Simulation summary

Crystal, Symmetry, Method, Remark, Formation energy [eV/atom], expt.
Sn5SSe2Te2, I4mm, r²SCAN+SOC, -, -0.31, -
Ga5PAs2Sb2, Imm2, DFT (r2SCAN), -, -0.33, -
VB3, R-3m, rSCAN, -, -0.43, -
VMn3Ge2C2, P3m1, SevenNet-l3i5 (machine-learned potential), -, -0.18, -
KCrO2, Cmcm, DFT-PBEsol, -, -1.81, -
LiSrSb, P4/nmm, GAM, -, -0.56, -
Ti2Ag2Cu2InAl, P-4m2, BEEF-vdW, -, -0.04, -
AgSbS2, Pnma, rVV10, -, -0.29, "AgSbS2 (phase not stated): formation enthalpy = -103 kJ/mol (298 K, EMF)"
Ba2AuSi, R3m, AM05, -, -0.53, -
SrMgS4, I222, DFT-PBEsol, -, -1.14, -
Si5GeS12, C2, DFT (r2SCAN), -, -0.72, -
Fr2CsH3, I4/mmm, LDA+SOC, -, -0.24, -
Pd5Au2Cu, I4/mmm, SevenNet-0 (machine-learned potential), -, -0.08, -
HfAu4Al3, P4/mmm, MS-B86bl, -, -0.52, -
CaZrGe2O7, C2, DFT (r2SCAN), -, -2.68, -
Cd2Mg5Se7, R3m, optB86b-vdW, doubtful: it includes the strain energy of another functional's geometry, -1.07, -
Ge4Sn, C2/m, r²SCAN+rVV10, doubtful: it includes the strain energy of another functional's geometry, 0.03, -
Ba4N2FBr, R-3m, DFT-PBEsol, -, -1.57, -
AgMgBO3, P-1, DFT-PBEsol, -, -1.96, -
ScAu5, F-43m, DFT-PBEsol, -, -0.29, -
Na2LiBrI2, Cmcm, r²SCAN+D3(BJ), doubtful: it includes the strain energy of another functional's geometry, -1.72, -
Cu2MgSiSe2Te2, C2, DFT-PBEsol, -, -0.36, -
Nb3TiCN2, Imm2, r²SCAN+SOC, -, -1.06, -
Hf2CuNi, Amm2, SevenNet-0 (machine-learned potential), -, -0.32, -